Computed values

At the r²SCAN level, W_{Ge} in ordered Ge0.25Si0.75 [P-4m2] (ordered alloy) shows a minimum W–Si interatomic distance in charge state 0 of 2.45 Å, a Δr(W) from the lattice site, q = 0 of 0.03 Å, a minimum W–Si interatomic distance in charge state -1 of 2.40 Å and a Δr(W) from the lattice site, q = -1 of 0.03 Å.